First-principles data

compound	case	theory	remark	result
H-covered Si(001)-2×1	reaction SiHSiH3(g) + H* → SiH2(SiH3)* (insertion in a surface bond) at a surface Ge atom next to Ge, 2.36 nm² cell	r2SCAN+rVV10	a structure isn't fully relaxed	ΔZPE of reaction (separated reactants → product) 0.12 eV
Si(111) terminated with one H per outermost Si atom	etch step (*Si)3SiH + F2(g) → (*Si)3SiF + HF(g) (F2 replacing H), 1.15 nm² surface cell	r2SCAN+rVV10	-	zero-point vibrational energy correction to the overall reaction energy, separated reactants to separated products 0.05 eV